DFT results

Within r2SCAN, Ru2MnAl in P4/mmm is found to have an average Bader charge of Ru of -1.36 e, an average Bader charge of Mn of 0.72 e and an average Bader charge of Al of 2.00 e.
C10H10Cl2N2O2 in P21 was studied in r2SCAN+rVV10, where its average Bader charge of C equals 0.34 e, its average Bader charge of H equals 0.10 e, its average Bader charge of O equals -1.19 e, its average Bader charge of N equals -0.75 e and its average Bader charge of Cl equals -0.25 e.
Within r2SCAN, KRh2In9 in P6/mmm is found to have an average Bader charge of K of 0.78 e, an average Bader charge of Rh of -1.01 e and an average Bader charge of In of 0.14 e.
Within r2SCAN, MoNi3Pt12 in P4/mmm is found to have an average Bader charge of Mo of 1.30 e, an average Bader charge of Ni of 0.54 e and an average Bader charge of Pt of -0.24 e.